compound & symmetry & system & theory & remark & E_surf [J/m2] \\
\hline
tetragonal Pt4Ni4Ga & No. 139 & (110) slab, 11.1 Å film & GAM & doubtful: it includes the strain energy of another functional's geometry & 1.67 \\
monoclinic Au2Ag8In & No. 12 & (001) slab, 12.5 Å film & GGA-PBEsol & - & 1.26 \\